DFT results

| Crystal | Space group | Method | Mean distance from Ti to its 10 nearest neighbours [Å] | Mean distance from Hf to its 10 nearest neighbours [Å] |
|---|---|---|---|---|
| HfTiRuPtSb2 | Cc | DFT-HSE06 | 2.927 | 2.950 |